Crystal & Space group & Case & Method & Remark & Result \\
\hline
Ti-In compound Ti2In5 & P4/mbm, tetragonal & Ta substitutional on Ti (Ta_Ti), 1 in every 8 substituted & DFT (PBEsol) & - & electronic density of states near the Fermi level (within about 0.4 eV) 0.618 states/eV per atom \\
titanium nickel silicide TiNi3Si4 & Pm, monoclinic & - & mBEEF & - & electronic density of states near the Fermi level (within about 0.4 eV) 0.491 states/eV per atom \\
Rh-Pt compound RhPt8 & I4/mmm, tetragonal & Ag substitutional on Pt (Ag_Pt) (next to 11 Pt and 1 Rh), 1 in every 24 substituted & r2SCAN+SOC & doubtful: the average over energy may be far from the value at the Fermi level itself, and can even change the other way & electronic density of states near the Fermi level (within about 0.4 eV) 1.379 states/eV per atom \\
Zr2Pd9Zn & P4/mmm & Ta substituting for Zr, 1 in 4 & mBEEF & - & electronic density of states near the Fermi level (within about 0.4 eV) 0.434 states/eV per atom \\
Ca-Co-Ga compound CaCoGa4 & Cmcm, orthorhombic & Ge substitutional on Ga (Ge_Ga) (4-fold site), 6.25% Ge doping & r2SCAN meta-GGA & - & electronic density of states near the Fermi level (within about 0.4 eV) 0.452 states/eV per atom \\
niobium boride Nb2B3 & Cmcm, orthorhombic & Ni substitutional on Nb (Ni_Nb) (12-fold site), 25% Ni doping & TPSS & - & electronic density of states near the Fermi level (within about 0.4 eV) 0.374 states/eV per atom \\
Sr2AgGeSi2 & Fmmm & neutral Sr vacancy (next to 2 Ag, 2 Ge and 8 Si), 24-atom cell & rMS-RPBEl & - & electronic density of states near the Fermi level (within about 0.4 eV) 0.326 states/eV per atom \\
Ru-Pd-Ga-Pb compound Ru5PdGa5Pb & C2, monoclinic & close dopant pair & r2SCAN meta-GGA & - & electronic density of states near the Fermi level (within about 0.4 eV) 0.442 states/eV per atom; pairwise interaction energy ΔE_int (positive = repulsive) -0.054 eV \\